Simulation summary

When C26H18N4 (space group P-1, triclinic) is calculated with r²SCAN+rVV10, the elastic constant C44 is 3.9 GPa, the elastic constant C55 is 3.3 GPa, the elastic constant C66 is 8.0 GPa, the elastic constant C14 is -0.6 GPa, the elastic constant C15 is -0.2 GPa and the elastic constant C16 is 0.4 GPa.

When CS3Tl2 (space group C2/c, monoclinic) is calculated with r²SCAN+rVV10, the elastic constant C11 is 40.0 GPa, the elastic constant C12 is 21.0 GPa, the elastic constant C13 is 17.3 GPa, the elastic constant C22 is 23.2 GPa, the elastic constant C23 is 11.3 GPa and the elastic constant C33 is 37.9 GPa.